Computed values

crystal & method & remark & inverse interface capacitance with frozen ions [m²/F] & added equivalent oxide thickness with frozen ions [Å] \\
\hline
rhombohedral Ga2O3(01-12)/Ru(10-11) junction & r²SCAN+rVV10 & an idealized interface; this method failed its lab check & -1.4 & -0.5 \\
Pm-3m BaZrO3(100) on Fm-3m Ag(100) & r²SCAN+rVV10 & an idealized interface; this method failed its lab check & 0.4 & 0.2 \\
MgAl2O4(110)/Mo(110) junction & r²SCAN+rVV10 & an idealized interface; this method failed its lab check & -1.1 & -0.4 \\
ScAl3N4(010)/MoN(11-20) junction & r²SCAN+rVV10 & an idealized interface; this method failed its lab check & -0.1 & 0.0 \\
P21/c La2SiO5(010) on Fm-3m Ir(111) & r²SCAN+rVV10 & an idealized interface; this method failed its lab check & 1.6 & 0.6 \\
R-3c LaAlO3(01-12), distorted by relaxation, on Pnma SrRuO3(010) & r²SCAN+rVV10 & an idealized interface; this method failed its lab check & 2.7 & 0.9 \\
AlN(11-20)/tetragonal MoO2(100) junction & r²SCAN+rVV10 & an idealized interface; this method failed its lab check & 1.2 & 0.4 \\
Fm-3m BaF2(111) on I4/mmm WSi2(110) & r²SCAN+rVV10 & an idealized interface; this method failed its lab check & -0.7 & -0.2 \\
cubic HfO2(110) (distorted by relaxation)/Fe(110) junction & r²SCAN+rVV10 & an idealized interface; this method failed its lab check & -0.9 & -0.3 \\
cubic HfO2(111)/single-layer MoS2 junction & r²SCAN+rVV10 & an idealized interface; this method failed its lab check & 11.1 & 3.8 \\
hexagonal BN(0001)/Ti(0001) junction & r²SCAN+rVV10 & an idealized interface; this method failed its lab check & -6.6 & -2.3 \\
I41/amd HfSiO4(101) on Im-3m Mo(110) & r²SCAN+rVV10 & an idealized interface; this method failed its lab check & -0.4 & -0.1 \\